Q: What does hybrid DFT (HSE06) give for Pd on Hf's site in monoclinic HfO2 [P21/c] (charge +2, spin 1, about C1 symmetry, nucleus: Hf with 7 O at 2.02 to 2.28 Å, 4.11 Å from the atom with the most spin)?
A: The integrated spin magnetization in the atom's Voronoi volume is -0.011 electrons, the PAW-sphere s spin population of the atom is -0.001 electrons, the p-orbital spin population in the atom's PAW sphere is -0.001 electrons and the d-orbital spin population in the atom's PAW sphere is -0.011 electrons.

Q: What does DD-PBE0 on HSE06 geometries give for a pair made of H at an interstitial site and a vanadium atom occupying a Si lattice site in 4H-silicon carbide (4H polytype, charge +1, spin 1/2, on the quasi-cubic site of Si, about C1 symmetry, nucleus: Si with 4 C at 1.85 to 1.95 Å and 1 V at 2.62 Å, 2.62 Å from the atom with the most spin)?
A: The integrated spin magnetization in the atom's Voronoi volume is 0.018 electrons.

Task: estimate the hybrid DFT (HSE06) result for the Au–Al complex (Au_Si–Al_Si) in silicon (Si) (charge 0, spin 1, about C3v symmetry, nucleus: Si with 3 Si at 2.34 to 2.36 Å and 1 Au at 2.42 Å, 2.42 Å from the atom with the most spin, mean of 3 alike) (remark: the ground state is unsure).
Answer: integrated spin magnetization in the atom's Voronoi volume 0.246 electrons, PAW-sphere s spin population of the atom 0.009 electrons, p-orbital spin population in the atom's PAW sphere 0.093 electrons and d-orbital spin population in the atom's PAW sphere 0.004 electrons